Simulation summary

With r²SCAN, we obtain for orthorhombic Ca3Pd2Sb2 [No. 57] a nearest-neighbour bond length d(Pd–Sb) of 2.69 Å, a nearest-neighbour bond length d(Ca–Pd) of 2.97 Å and a nearest-neighbour bond length d(Ca–Sb) of 3.16 Å.
With r²SCAN+U, we obtain for tetragonal Fe2AlO4 [No. 119] a nearest-neighbour bond length d(Al–O) of 1.79 Å and a nearest-neighbour bond length d(Fe–O) of 2.04 Å.
Calculations on monoclinic K3TbBi2Te6 [No. 12] with r²SCAN+rVV10 yield a nearest-neighbour bond length d(Tb–Te) of 3.11 Å, a nearest-neighbour bond length d(Bi–Te) of 3.15 Å and a nearest-neighbour bond length d(K–Te) of 3.49 Å.
Calculations on orthorhombic Ta3C [No. 59] with r²SCAN yield a nearest-neighbour bond length d(Ta–C) of 2.12 Å.
Calculations on orthorhombic NbCr2P [No. 63] with r²SCAN yield a nearest-neighbour bond length d(Cr–P) of 2.38 Å and a nearest-neighbour bond length d(Nb–P) of 2.59 Å.
With r²SCAN, we obtain for monoclinic Ca8MgCu2 [No. 12] a nearest-neighbour bond length d(Ca–Cu) of 3.07 Å and a nearest-neighbour bond length d(Ca–Mg) of 3.41 Å.
With r²SCAN, we obtain for tetragonal La5Sc4Ga4 [No. 87] a nearest-neighbour bond length d(Sc–Ga) of 2.88 Å and a nearest-neighbour bond length d(La–Ga) of 3.30 Å.
With r²SCAN, we obtain for tetragonal Hf2Co6B [No. 123] a nearest-neighbour bond length d(Co–B) of 1.91 Å, a smallest cobalt–cobalt separation d_min of 2.56 Å and a nearest-neighbour bond length d(Hf–Co) of 2.59 Å.
Calculations on monoclinic La2Fe [No. 12] with r²SCAN yield a smallest iron–iron separation d_min of 2.36 Å and a nearest-neighbour bond length d(La–Fe) of 3.02 Å.